Calculated properties

formula; space group; system; method; remark; result
TaVN₂; Pmm2; -; HISS+SOC; -; calculated band gap 0.00 eV
NiZnGe; Pmmm; -; DFT-PBEsol; -; "density of states within about 0.2 eV of the Fermi level 0.463 states/eV per atom; mean Fermi velocity 6.714 10⁵ m/s; shear modulus (Hill average) 46.13 GPa; Young's modulus (Hill average) 122.5 GPa; Poisson's ratio (Hill average) 0.327; longitudinal speed of sound in a polycrystal 4.920 km/s"
CaAl₂Te₄; I422; -; DFT-PBEsol; -; electron effective mass 0.27 electron masses
Ta₄AlW₅; P4/mmm; -1% biaxial strain in the (001) plane; SevenNet-0 (machine-learned potential); -; volume 16.7 Å³ per atom
MgAu₂SiTe₄; I4̄2m; -; hybrid DFT (HSE06); -; volume 30.6 Å³ per atom
InGa2BSb4; Pm; +3% biaxial strain in the (001) plane, other dimensions held; hybrid DFT (HSE06); doubtful: the average over energy may be far from the value at the Fermi level itself, and can even change the other way; density of states within about 0.2 eV of the Fermi level 0.025 states/eV per atom
Au4Ga3; I4/mmm; -; DFT (r2SCAN); -; volume 17.4 Å³ per atom
LiCdPTe₄; I4̄; -0.8% uniaxial strain along [110]; DFT-PBEsol; -; lowest optical phonon at the zone centre (negative if imaginary) 23.52 cm⁻¹
Ge3SiC4; Pm; -; SOGGA; -; formation energy 0.74 eV per atom
PtPdAl2; Fm-3m; -; DFT-PBEsol; -; bulk modulus 188 GPa
HfPdZnSi2; I-4m2; -; DFT-PBEsol; -; phonon-limited resistivity at 300 K 38.2 μΩ cm
CsKHgO₂; I4mm; -; DFT-PBEsol; -; calculated smallest direct gap 2.220 eV
PtAu2In; P4/mmm; -; DFT-PBEsol; -; "density of states within about 0.2 eV of the Fermi level 0.483 states/eV per atom; mean Fermi velocity 6.378 10⁵ m/s; Drude plasma energy (mean over directions) 6.363 eV; Drude plasma energy (in the basal plane) 6.845 eV; Drude plasma energy (along c) 5.267 eV; resistivity times mean free path, ρλ (mean over directions) 9.777 10⁻¹⁶ Ω m²"
Ti₂W₂C₃; I4/mmm; -; PET-OMat-S (machine-learned potential); -; "shear modulus (Hill average) 135.9 GPa; Young's modulus (Hill average) 341.5 GPa; elastic constant C11 534.5 GPa; elastic constant C12 136.3 GPa; elastic constant C13 101.8 GPa; elastic constant C33 384.3 GPa"
SrMg₂Al₂; I4/mmm; -; PET-MAD-S 1.6 (machine-learned potential); -; "elastic constant C11 56.28 GPa; elastic constant C12 9.60 GPa; elastic constant C13 33.14 GPa; elastic constant C33 60.05 GPa; elastic constant C44 -249.8 GPa"
InGa₃BBi₅; R3m; -; DFT-PBEsol; -; formation energy 0.30 eV per atom